Computed values

[r²SCAN] GaIn3As4 (space group No. 139), under 0.5 GPa: density of electronic states g(E) within roughly 0.2 eV on either side of the Fermi level = 0.532 states/eV per atom
[r²SCAN] ZnAg3Y4 (space group No. 123): volume per atom = 23.5 Å³/atom
[LDA] Ni3Ru (space group No. 221): density of electronic states g(E) within roughly 0.2 eV on either side of the Fermi level = 1.670 states/eV per atom, Voigt–Reuss–Hill shear modulus = 117.3 GPa, E_Hill = 309.2 GPa, elastic stiffness c11 = 380.8 GPa, elastic stiffness c12 = 234.3 GPa, elastic stiffness c44 = 160.8 GPa
[HSE] Sn4Se5 (space group No. 87), [100], [001] shear strain component = +4.5%: theoretical E_gap = 0.00 eV